Simulation summary

compound	space group	system	method	remark	result
gas-phase dissociation Hf(OMe)4(CO)⁺ → Hf(OMe)3(CO)⁺ + OCH3	-	-	ωB97M-V//ωB97X-D3(BJ)	not checked against measurements	dissociation energy (T = 0 K) 1.34 eV
Y_Hf + V_O complex at the (010)-plane 180° domain wall in Pca2₁ orthorhombic Hf0.5Zr0.5O2	-	with the tetragonal pattern reversed and the polar layers in register, which is locally Pbca, cations ordered in planes that alternate along c, charge +1, defect at (0, 0, 0) and (0.25, -0.25, 0.25) of the non-polar parent's cell, 3-fold O site, one defect per 53 Å² of wall	HSE06 on r2SCAN+rVV10 geometries	not checked against measurements; uncorrected for its images' field, which can attract the wall	binding energy between defect and domain wall, Eb > 0 for attraction 0.024 eV; abs(ΔE) between the two domains 0.000 eV
amorphous TiO2 surface with an OH density of 4.1 nm⁻²	-	inhibitor layer of acetic acid (bound by AcOH + OH* → C2H3O2* + H2O), lateral cell area: 1.46 nm²	ωB97M-V//r2SCAN+rVV10	r2SCAN+rVV10 missed its lab check on layers' densities and losses; one patch of a glass that a learned potential made	saturation packing density, limited by available sites or by a loss of over 1.0 eV in energy gain relative to the first molecule 4.1 molecules per nm²
cubic Au	Fm-3m, no. 225	free-standing wire, 0.47 nm across and running along [100],, 4 atoms per unit cell, T = 300 K, transport along the wire axis	RPBE on rescaled r2SCAN geometries	not checked against measurements	conductance in the ballistic limit 3.00 G₀; ballistic electrical conductance divided by cross-section area 1.32 ×10¹⁵ S/m²; Sharvin conductance per unit area relative to the bulk value 1.57; ratio of electrical conductivity to that of the bulk for a common constant relaxation time 0.990
a-InZnO (In:Zn = 5:1)	-	In atom (bonded to 6 O; 3.26 Å from the defect) at interstitial H (charge +1; as a hydroxyl; nearest metals In at 2.4 Å, Zn at 2.5 Å, In at 2.6 Å, Zn at 2.9 Å and In at 3.2 Å)	r2SCAN	not checked against measurements; a learned potential made the glass; without the cell's charged background, about 0.2 eV higher per unit of positive charge; with the core hole its sign may differ	initial-state In 1s core-level binding energy shift relative to the In average in the defect-free film -0.07 eV; initial-state In 1s core-level binding energy shift relative to the same atom in the defect-free structure 0.10 eV
gas-phase reaction Ti(OEt)4 + NH3 → Ti(NH2)(OEt)3 + EtOH	-	-	transition-state theory on PBE0-D3(BJ)	not checked against measurements; the saddle lies below the separated products; the barrier from the reactants' complex may be much higher	decadic logarithm of the rate per molecule (s⁻¹) at T = 200 °C with 100 Pa of the co-reactant -3.8; decadic logarithm of the rate per molecule (s⁻¹) at T = 300 °C with 100 Pa of the co-reactant -2.8; decadic logarithm of the rate per molecule (s⁻¹) at T = 400 °C with 100 Pa of the co-reactant -2.0
gas-phase dissociation ZnEtPh⁻ → ZnEt + Ph⁻	-	-	ωB97M-V//ωB97X-D3(BJ)	not checked against measurements; the ion is at best metastable	dissociation energy (T = 0 K) 2.12 eV
single Mo adatom at a close-packed step on Mo(110) with 50% Ta in the edge row, at every other site	-	-	RPBE	the same calculation in r2SCAN+rVV10 missed its lab check on barriers; the added element's arrangement is assumed	activation energy for adatom hopping on the upper terrace 0.681 eV; activation energy for adatom hopping along the foot of the step 0.653 eV; E_hop for descent over the step (from the upper edge) 1.964 eV; saddle-point energy for hopping down the step relative to the terrace-diffusion saddle point 1.504 eV; interlayer diffusion barrier by the exchange (push-out) mechanism, from the upper step edge 0.782 eV; Ehrlich-Schwoebel (ES) barrier, exchange mechanism, as descent saddle minus terrace saddle 0.321 eV
α-cristobalite SiO2 (101) with silanol number αOH = 4.9 nm⁻² (single silanols)	-	C atom (in C4H10AlO4; bonded to 3 H and C; one of 2 alike) of the adsorbed product of the step O-AlMe(OiPr)* + O3 → O-Al(OiPr)(OOOMe)* (earlier: AlMe2(OiPr) monomer binds at O-H and loses Me as CH4), coverage 0.61 × 10¹⁴ cm⁻²	HSE06 ΔSCF on r2SCAN+rVV10 geometries	not checked against measurements; the product may have lower forms	C 1s binding energy minus that of C bonded to 3 H and one C in gaseous AlMe2(OiPr) -0.25 eV
H_fcc/Ru(0001) at θ_H = 1	-	C atom (in C11H24N3Zr, which has no bond to the surface; bonded to H, 2 C and Zr; one of 5 alike) of reacted ZrCp(NMe2)3 (turned into C11H24N3Zr (with H from the slab, with no bond to the surface)), coverage 0.99 × 10¹⁴ cm⁻²	RPBE ΔSCF on r2SCAN+rVV10 geometries	its lab check passed, but had no case like this; other products may be lower; the hole is probably overscreened in this small cell; a charge-transfer final state, so the main line may lie higher	BE(C 1s) relative to the Fermi edge with single-line experimental calibration 285.59 eV
CH3C(CH2)N adsorbed on the (10-12) facet of TaSi2 with Si as the terminating layer	-	-	RPBE//rev-vdW-DF2	the same calculation in rev-vdW-DF2 missed its lab check; the surface itself rearranges	energy of formation from CH4(g), NH3(g) and H2(g) 3.33 eV
the gas-phase dissociation Hf(NH2)2 → Hf(NH2) + NH2	-	-	r2SCAN-D4//ωB97X-D3(BJ)	not checked against measurements; the spin-orbit correction may lower a closed shell slightly too much	D_0 4.18 eV
non-polar orthorhombic (Pbcn) HfO2 with La on 3.12% of the cation sites and Nb on 3.12% of the cation sites	-	stress-free, one quasi-random Hf30LaNbO64 cell	r2SCAN+rVV10	not checked against measurements	smallest pseudocubic lattice constant 4.924 Å; intermediate axis length of the pseudocubic unit cell 5.212 Å; max(apc, bpc, cpc) 5.714 Å
the reaction CF2O* → CF2* + O* on W(110)	-	-	RPBE//rev-vdW-DF2	not checked against measurements	energy of reaction with all species adsorbed separately -1.12 eV
adlayer of cod on Si-terminated PtSi(011) (axes b < a < c)	-	1.58 nm² cell, cod: 1,5-cyclooctadiene	r2SCAN+rVV10//rev-vdW-DF2	not checked against measurements; the surface itself rearranges; a forced packing, past saturation	average adsorption energy per adsorbate at a coverage of 4.4 nm⁻² (negative if bound) -0.15 eV
AlB2-type NbB2	-	-	TASK	not checked against measurements	resistivity–mean free path product for transport along a, constant-λ approximation 6.24 ×10⁻¹⁶ Ω m²; resistivity–mean free path product for transport along c, constant-λ approximation 5.88 ×10⁻¹⁶ Ω m²; product of bulk resistivity and electron mean free path, averaged over current directions, with constant mean free path 6.12 ×10⁻¹⁶ Ω m²
polar orthorhombic HfO2 (space group Pca2_1) with 6.25% of the cations replaced by La and 3.12% by Mo	-	zero stress, single Hf29La2MoO64 SQS, homogeneous polarization switching via Pbcm, O ions crossing the cation planes	r2SCAN	the same calculation in r2SCAN+rVV10 missed its lab check; real films switch at far lower fields	intrinsic coercive field for forward switching, from the steepest slope of the energy path 18.2 MV/cm; Ec (intrinsic, max. path slope, backward) 18.1 MV/cm
amorphous Si3N4 with 4.3 NH2 and 4.3 NH per nm²	-	reaction [C6H4S]H* + RuO4 → [C6H4S]ORuO2(OH)* at a full inhibitor layer of benzenethiol (bound by PhSH + NH2* → C6H5S* + NH3; 3.4 per nm²), less one molecule per cell,, 1.16 nm² cell	r2SCAN+rVV10	not checked against measurements; its edge-sharing tetrahedra may be unusually reactive; one patch of a glass that a learned potential made; the slab has a lower form	E(adsorbed products) − E(separated reactants) -1.56 eV
reaction of S(O)2(OH)(OOH) with Si(OH)2(SiH3)2 in water to give H2SO4 and Si(OH)2(SiH3)(OSiH3)	-	non-ionized species at 1 mol·L⁻¹ in pure water, solvent not modeled explicitly	r2SCAN-D4/SMD//B3LYP-D4	checked against only a few measurements	ΔrG(25 °C) -549.5 kJ/mol
zinc-blende AlSb	-	As atom occupying a Sb lattice site, charge state q = 0	r2SCAN	-	distance of the arsenic atom from its nominal lattice position 0.00 Å
reaction Al(CH3CH(CH2)CH3)* → Al* + CH3CH(CH2)CH3* on Al-terminated γ-TiAl(110)	-	-	RPBE//rev-vdW-DF2	this method puts whole depositions too far uphill	energy of reaction with all species adsorbed separately 1.12 eV
hexagonal TaGe2	P6222, no. 180	structure optimized with r2SCAN	PBEsol	-	Fermi velocity averaged over the Fermi surface 4.99 ×10⁵ m/s
F on O's site in amorphous In-Ga-Zn oxide (In:Ga:Zn = 2:1:3)	-	at an O site originally bonded to Zn at 1.98 Å, Zn at 2.08 Å, In at 2.17 Å, In at 2.22 Å	HSE06	a learned potential made the glass; not checked against measurements; one site in one model; in a larger cell the conduction band may take its electrons	(-/+) CTL below the CBM -1.18 eV
Mg/Si co-substituted wurtzite AlN with cation-site fractions of 16.7% Mg and 16.7% Si	-	(0001) film, -1% epitaxial strain, one Al32Mg8Si8N48 SQS supercell	r2SCAN	not checked against measurements	open-circuit longitudinal sound velocity along the c axis 10.95 km/s
orthorhombic Ru2Si	Pnma, no. 62	interstitial Ru, near-⟨010⟩ Ru-Ru split interstitial on the Ru site	r2SCAN	-	relaxation volume in a 96-site supercell 21.5 Å^3; Bader net charge of the ruthenium interstitial -0.64 e
Σ3 [1-10] asymmetric tilt grain boundary with (110)/(114) boundary planes in fcc Cu	-	-	PBEsol	not checked against measurements	work of separation into two free surfaces 3.41 J m⁻²
the reactant complex of the gas-phase oxidative addition Mo(CH2CHCH2)Cp(CO) + NH3 → MoH(CH2CHCH2)(NH2)Cp(CO)	-	singlet	ωB97X-D3(BJ)	-	entropy relative to the separated reactants at 298 K and 1 bar -151.9 J/(mol K); q_Hirshfeld (first reactant fragment) -0.23 e
amorphous mixed oxide of indium, gallium and zinc in the atomic proportions 1:1:2	-	Zn atom (bonded to 3 O; to 4 O without the defect; 1.60 Å from the defect) at an O vacancy holding one H (charge -1; as H on metal; the missing O was bonded to 2 In and 2 Zn; nearest metals Zn at 1.6 Å, In at 1.9 Å, Zn at 2.3 Å, In at 2.8 Å and Zn at 3.5 Å)	r2SCAN	not checked against measurements; a learned potential made the glass; metals trap two of the electrons, and in HSE06 such forms are almost never as stable as charge +1; without the cell's charged background, about 0.2 eV higher per unit of positive charge; with the core hole its sign may differ	initial-state Zn 1s core-level binding energy shift relative to the Zn average in the defect-free film 0.56 eV; initial-state Zn 1s core-level binding energy shift relative to the same atom in the defect-free structure 0.31 eV
gas-phase dissociation iPr-amd → CH3CHNC(CH3)NCH(CH3)2 + CH3	-	parent molecule: the neutral radical of the N,N'-diisopropylacetamidinato ligand	r2SCAN-D4//ωB97X-D3(BJ)	not checked against measurements	D_0 1.07 eV
GaF3(01-12) at its fivefold site	-	ligand transfer F* + SiHCl(CH3)2 → Cl* + SiHF(CH3)2, which hands Cl to a top Ga atom (originally bonded to 5 F), 2.01 nm² cell	RPBE//r2SCAN+rVV10	r2SCAN+rVV10 missed its lab check on barriers	intrinsic barrier from the adsorbed state 0.53 eV; energy of the transition state relative to the isolated reactants 0.50 eV; reverse barrier from the adsorbed products 0.53 eV
the 180° domain wall on (10-10) in wurtzite Al0.667Mg0.167Zr0.167N	-	the zigzag inversion boundary IDB*, one random arrangement of 216 sites	r2SCAN+rVV10	-	mean Al bond length in the bulk-like region of a domain 1.909 Å; mean Mg bond length in the bulk-like region of a domain 2.066 Å; mean Zr bond length in the bulk-like region of a domain 2.080 Å; average length of the bonds formed by Al at the domain boundary 1.905 Å; average length of the bonds formed by Mg at the domain boundary 2.069 Å; average length of the bonds formed by Zr at the domain boundary 2.078 Å
bare monoclinic HfO2(-111)	-	ordered monolayer of the amine C6H7N (R-NH2 → RNH2*, R = phenyl), 4.58 molecules per nm², 2 per cell	rev-vdW-DF2	not checked against measurements; protons moved, so the layer isn't quite the equation's product	ΔE_rxn per molecule (vs uncoated surface + gas, negative if favourable) -1.20 eV; area-normalised energy of reaction between the uncoated substrate and the vapour (negative when exothermic) -5.5 eV/nm²